First-principles data

rutile titania, Ni on the Ti site, charge +2, spin 1, about Cs symmetry, nucleus: Ni with 6 O at 1.85 to 1.87 Å, part of the defect, 1.86 Å from the atom with the most spin / PBEsol on HSE06 geometries (remark: transition-metal guests' couplings missed their lab check; a lower, rearranged state exists; the ground state is unsure; not a gapped ground state in this method; much of the isotropic part may be the PAW potential's error; the orbital term is left out, and may be large) / isotropic ⁶¹Ni hyperfine interaction 14.3 MHz